DFT results

| Crystal | Symmetry | Case | Method | D(E) averaged from about 0.4 eV below to about 0.4 eV above EF [states/eV per atom] |
|---|---|---|---|---|
| ZnBi | Pbca | Pb substituting for Bi, 12.5% Pb | DFT (r2SCAN) | 0.236 |